Calculated properties

| crystal | symmetry | functional | avg. NN distance at the Ge site (3 neighbors) [angstrom] |
|---|---|---|---|
| Na2CuGe2O6 | P21/c | GGA-PBE | 1.779 |